β-Si3N4 (P63/m), Hg on Si's site, charge +1, spin 3/2, about C1 symmetry, nucleus: N with 2 Si at 1.71 to 1.73 Å and 1 Hg at 2.06 Å, 3.45 Å from the atom with the most spin | r2SCAN on HSE06 geometries (remark: the ground state is unsure) | e²Qq/h (¹⁴N) 1.99 MHz | net spin within the atom's Voronoi cell 0.495 electrons
corundum (Al2O3), substitutional N impurity at the O site next to a substitutional Mg impurity at the Al site, charge +3, spin 1/2, about C1 symmetry, nucleus: N with 2 O at 1.34 to 1.35 Å and 1 Mg at 2.11 Å, part of the defect and with the most spin | r2SCAN on HSE06 geometries | e²Qq/h (¹⁴N) 4.86 MHz | net spin within the atom's Voronoi cell 0.638 electrons
h-BN (P63/mmc), vacancy of B, at the measured lattice, charge 0, spin 1/2, about C2v symmetry, nucleus: N with 3 B at 1.44 to 1.45 Å, 2.38 Å from the atom with the most spin, mean of 4 alike | PBEsol on HSE06 geometries (remark: may be spin-contaminated; the sign means little, as η is near 1) | e²Qq/h (¹⁴N) -0.20 MHz
wurtzite GaN (P63mc), Ag on Ga's site, charge 0, spin 1, about Cs symmetry, nucleus: N with 3 Ga at 1.89 to 1.92 Å and 1 Ag at 2.13 Å, 3.49 Å from the atom with the most spin, mean of 2 alike | r2SCAN on HSE06 geometries | e²Qq/h (¹⁴N) -0.86 MHz | net spin within the atom's Voronoi cell 0.184 electrons
sinoite (Si2N2O), N-on-O antisite next to a substitutional B impurity at the Si site, charge -1, spin 1/2, about C1 symmetry, nucleus: N with 1 B at 1.60 Å and 2 Si at 1.70 to 1.71 Å, 2.43 Å from the atom with the most spin | r2SCAN on HSE06 geometries | e²Qq/h (¹⁴N) -2.05 MHz | net spin within the atom's Voronoi cell 0.067 electrons
wurtzite AlN (P6_3mc), interstitial H atom next to a substitutional Hf impurity at the Al site, charge -1, spin 1/2, about C1 symmetry, nucleus: N with 4 Al at 1.86 to 1.91 Å, 3.62 Å from the atom with the most spin | r2SCAN on HSE06 geometries | e²Qq/h (¹⁴N) -0.20 MHz | net spin within the atom's Voronoi cell 0.052 electrons
ordered Hf0.5Zr0.5O2 (Pc), substitutional N impurity at the O site next to a substitutional F impurity at the O site, polar orthorhombic phase, Hf and Zr in alternate (001) planes, charge -1, spin 1/2, on the O site with 1 Hf and 2 Zr at a mean 2.11 Å and the O site with 2 Hf and 2 Zr at a mean 2.19 Å, about C1 symmetry, nucleus: N with 2 Zr at 2.09 to 2.21 Å and 2 Hf at 2.11 to 2.17 Å, part of the defect, 4.65 Å from the atom with the most spin | r2SCAN on HSE06 geometries | e²Qq/h (¹⁴N) 0.67 MHz | net spin within the atom's Voronoi cell 0.000 electrons
HfO2 (Pca21), N on O's site next to N on O's site, charge +1, spin 1/2, on the O site with 3 Hf at a mean 2.10 Å and the O site with 3 Hf at a mean 2.10 Å, about C1 symmetry, nucleus: N with 1 N at 1.37 Å and 2 Hf at 2.05 to 2.16 Å, part of the defect and with the most spin | r2SCAN on HSE06 geometries (remark: the electron may be partly the host's own) | e²Qq/h (¹⁴N) -4.59 MHz | net spin within the atom's Voronoi cell 0.561 electrons